Simulation summary

r2SCAN+rVV10 predicts that tetragonal AgMgGaTe3 (I-42d) has a cell volume per atom of 31 A^3/atom. r2SCAN+rVV10 gives monoclinic BiIn3Te3 (Cm) a cell volume per atom of 37 A^3/atom. r2SCAN, against HSE06's band edges gives Ni on Cu's site in Cu2GeTeS2 (Imm2) a donor level below the CBM of 0.65 eV, a deepest defect level measured from the nearest band edge of 0.35 eV, an acceptor ionisation energy (EA − EV) of 0.94 eV, a classical barrier for nonradiative carrier capture of 0.44 eV and an E_peak of the acceptor emission of 0.51 eV. r2SCAN gives cubic potassium tantalum oxide (element: O, face: (3 1 0)) an E_f(V_O) at the surface of 4.84 eV. the study of adsorption in HSE06+D4 (starting from r2SCAN's structures) predicts that the (121) surface of LaCrO3 (Pnma) has an adsorption energy E_ads of OH calculated using HSE06 with the D4 dispersion correction of -0.33 eV. vdW-DF3-opt2 gives Na2ZrN2 (P-3m1) an exfoliation energy (E_exf) of 21.41 meV Å⁻². r2SCAN+rVV10 gives rhombohedral Nb2Cr2C3(10-14) (R-3m) a WF of 3.8 eV. RPBE gives orthorhombic NiPd2Te2(010) (Ibam) a RPBE adsorption energy of H of 0.53 eV, a RPBE adsorption energy of OOH of 4.574 eV and an energy of adsorption of H minus that of OOH using the Hammer–Hansen–Nørskov revised PBE (RPBE) functional of -4.05 eV. PBEsol predicts that trigonal PdAs2O6 (palladium metaarsenate) (P-31m) has an E_form of -1.0 eV/atom. band alignment in G0W0 (on r2SCAN's bands) predicts that anti-Ruddlesden-Popper Ca4Sb2O(001) (I4/mmm) has an ionisation potential of the most stable crystal face from one-shot GW of 4.72 eV and an E_vac − E_CBM (G_0W_0) of 2.58 eV. r2SCAN predicts that tetragonal CoPt2 (I41/amd) has a saturation magnetization of 0.77 T, an absolute spin polarisation at the Fermi level of 40 % and an energy of the lowest non-ferromagnetic order relative to the ferromagnetic state of 22 meV per magnetic atom. r2SCAN gives full-Heusler Ni2NbSn(111) (non-spin-polarized) a WF of 4.8 eV.